Ni₂PtCoSi₄ [Pm, No. 6] | r²SCAN | density of states within about 0.4 eV of the Fermi level: 0.274 states/eV per atom
AlIn₅As₆ [Pmm2, No. 25] | PET-OMat-S (machine-learned potential) | shear modulus (Hill average): 27.46 GPa | Young's modulus (Hill average): 69.77 GPa | highest zone-centre vibration of the computed cell: 323.5 cm⁻¹ | Poisson's ratio (Hill average): 0.270 | Vickers hardness (empirical estimate): 4.147 GPa | longitudinal speed of sound in a polycrystal: 4.137 km/s